DFT results

At the HISS level, MgBiO<sub>3</sub> (space group R-3) (ε<sub>biax</sub> = -2% in the (10-10) plane) shows a calculated bandgap energy of 2.89 eV.

According to PBEsol+SOC, MoO<sub>2</sub> (space group Fm-3m) has a calculated bandgap energy of 0.26 eV.

According to HSE06, Pb5S2SeTe2 (space group C2/m) has a calculated bandgap energy of 0.94 eV.

According to SOGGA, CsK2Na2H5 (space group C2/m) has a calculated bandgap energy of 2.35 eV.

At the HSE06 level, GdCuO<sub>2</sub> (space group P6<sub>3</sub>/mmc) (biaxially strained by -3% in the (0001) plane, cell otherwise fixed) shows a calculated bandgap energy of 3.84 eV.

According to mTASK, BeO (space group P42/mnm) (at 5 GPa) has a calculated bandgap energy of 10.14 eV. In the lab, BeO (adamantine) at ambient pressure shows a band gap of 10.5 eV (300 K).

At the HSE06+D3(BJ) level, ordered In<sub>0.5</sub>Ga<sub>0.5</sub>S<sub>0.5</sub>Se<sub>0.5</sub> (space group Cm) (biaxially strained by -2.25% in the (001) plane, cell otherwise fixed) shows a calculated bandgap energy of 2.08 eV.

At the AM05 level, Ti<sub>2</sub>N<sub>2</sub>Se (space group P-3m1) shows a calculated bandgap energy of 0.00 eV.

At the r2SCAN level, ordered In<sub>0.6</sub>Al<sub>0.4</sub>As<sub>0.2</sub>Sb<sub>0.8</sub> (space group R3m) (remark: doubtful: the gap is so narrow that the bands may be crossed or inverted) shows a calculated bandgap energy of 0.07 eV.

At the HSE06 level, Cs<sub>3</sub>Ag<sub>2</sub>AuCl<sub>6</sub> (space group C2/m) shows a calculated bandgap energy of 4.82 eV.

According to HSE06, Y2Ag3AuIn2 (space group P-4m2) has a calculated bandgap energy of 0.00 eV.

According to HSE06, CeCoSi<sub>3</sub> (space group Fmm2) has a calculated bandgap energy of 0.00 eV. Experimentally, CeCoSi3 (BaNiSn3 type, I4mm) has a band gap of 0 eV (a metal, no gap).

At the MS-B86bl level, GeSi3 (space group R-3) (-0.5% biaxial strain in the (0001) plane) shows a calculated bandgap energy of 0.00 eV.

According to GW (G0W0 from PBEsol), Rh<sub>3</sub>Ru (space group Pm-3m) has a calculated bandgap energy of 0.00 eV.

According to HSE06, Na<sub>3</sub>H<sub>2</sub>At (space group I4/mmm) has a calculated bandgap energy of 4.22 eV.

At the LDA level, HfV<sub>2</sub>S<sub>2</sub>Se<sub>4</sub> (space group P3m1) shows a calculated bandgap energy of 0.00 eV.

At the MS-PBEl level, Pb<sub>3</sub>SiGe<sub>4</sub> (space group Amm2) shows a calculated bandgap energy of 0.00 eV.

According to TPSSh, CsRbN<sub>3</sub>I (space group P42<sub>1</sub>2) has a calculated bandgap energy of 5.02 eV.

At the HSE06 level, ordered SrS<sub>0.5</sub>Te<sub>0.5</sub> (space group R-3m) (using the Ba<sub>2</sub>STe cell parameters) shows a calculated bandgap energy of 2.78 eV.

At the HISS level, ordered Sn<sub>0.375</sub>Ge<sub>0.625</sub> (space group P-4m2) (remark: doubtful) shows a calculated bandgap energy of 0.32 eV.

According to HSE06, Cs<sub>2</sub>AgCl<sub>7</sub> (space group I4/mmm) has a calculated bandgap energy of 1.75 eV.

At the GLLB-SC level, ordered Hf<sub>0.8</sub>Ti<sub>0.2</sub>S<sub>1.2</sub>Se<sub>0.8</sub> (space group P3m1) ([1-100] axis strained uniaxially by -1%) shows a calculated bandgap energy of 0.71 eV.

According to WC, BaAu<sub>2</sub>Ga<sub>2</sub> (space group I4/mmm) has a calculated bandgap energy of 0.00 eV.

At the PBEsol level, AgCdSn (space group I4mm) shows a calculated bandgap energy of 0.00 eV.

According to HSE06, alpha-AgGaO<sub>2</sub> (shear strain of +4.5% between the [1-100] and [11-20] directions) has a calculated bandgap energy of 1.99 eV. Experimentally, unstrained AgGaO2 (α, R-3m) has a band gap of 2.4 eV.

According to HSE12, CaPd2Au4 (space group I4/mmm) has a calculated bandgap energy of 0.00 eV.

According to HSE06, CuV<sub>2</sub>O<sub>6</sub> (space group P-1) has a calculated bandgap energy of 2.97 eV.

According to vdW-DF, ordered Mo<sub>0.75</sub>W<sub>0.25</sub>O<sub>3</sub> (space group Cm) has a calculated bandgap energy of 0.95 eV.

At the HSE06 level, PdSeO<sub>4</sub> (space group C2/c) ([100] axis strained uniaxially by +3.6%) shows a calculated bandgap energy of 3.33 eV.

At the LDA level, VWCN (space group P3m1) ([11-20] axis strained uniaxially by +1.6%) shows a calculated bandgap energy of 0.00 eV.

At the mBEEF level, TiSiTaC<sub>3</sub> (space group Imm2) shows a calculated bandgap energy of 0.00 eV.

At the HSE06 level, Pd<sub>5</sub>CdP (space group P4/mmm) shows a calculated bandgap energy of 0.00 eV.